Q: What does r2SCAN give for Cd2Hg4SeS5 (P1)?
A: The mean distance from S to its 4 nearest neighbours is 2.567 Å.

Q: What does r2SCAN give for BaCoS2O8 (C2/m)?
A: The mean distance from S to its 4 nearest neighbours is 1.477 Å.

Task: estimate the HSE06 result for ZnCd4S2Te3 (Cm).
Answer: mean distance from S to its 4 nearest neighbours 2.537 Å

Task: estimate the HSE06 result for Mg2Zn6Se3STe4 (Fmm2).
Answer: mean distance from S to its 4 nearest neighbours 2.412 Å

Task: estimate the r2SCAN result for In4Bi2SeS7 (Cm).
Answer: mean distance from S to its 4 nearest neighbours 2.726 Å and mean distance from Se to its 4 nearest neighbours 2.803 Å

Q: What does HSE06 give for Cd4ZnSe3S2 (C2)?
A: The mean distance from S to its 4 nearest neighbours is 2.512 Å and the mean distance from Se to its 4 nearest neighbours is 2.623 Å.

Q: What does HSE06 give for BaCaAg2TeSF2 (Imm2)?
A: The mean distance from S to its 4 nearest neighbours is 2.730 Å.

Task: estimate the r2SCAN result for AgInS2O8 (C2/m).
Answer: mean distance from S to its 4 nearest neighbours 1.477 Å

Q: What does HSE06 give for Sr2Ag2TeSBr2 (Imma)?
A: The mean distance from S to its 4 nearest neighbours is 2.690 Å.

Task: estimate the HSE06 result for Mg4Hg6Te3S5Se2 (C2).
Answer: mean distance from S to its 4 nearest neighbours 2.567 Å and mean distance from Te to its 4 nearest neighbours 2.784 Å

Task: estimate the r2SCAN result for Bi4S3OTe2 (C222).
Answer: mean distance from S to its 4 nearest neighbours 2.719 Å

Q: What does PBEsol give for Bi2P2TeS (Pmn21)?
A: The mean distance from S to its 4 nearest neighbours is 2.824 Å.